First-principles data

| Crystal | Case | Functional | Remark | Orders of magnitude by which uptake on Ru(0001) is faster than on SiO$_{2}$ at 150 °C | Orders of magnitude by which uptake on Ru(0001) is faster than on SiO$_{2}$ at 250 °C | Orders of magnitude by which uptake on Ru(0001) is faster than on SiO$_{2}$ at 350 °C |
|---|---|---|---|---|---|---|
| clean Ru(0001) surface versus an a-SiO$_{2}$ surface with 4.1 OH groups per nm² | initial uptake of dicobalt hexacarbonyl tert-butylacetylene with no inhibitor, precursor supplied at 10 Pa | transition-state theory on rev-vdW-DF2//r2SCAN+rVV10 (no better than guessing on published processes) | this method missed its lab check on sticking probabilities; first steps on ideal surfaces, not a film's selectivity; one patch of a glass that a learned potential made; the slab has a lower form; this approach missed its lab check on selectivity; uptake on Ru(0001) may be too high; uptake on SiO2 is rough | 13.5 | 11.7 | 10.5 |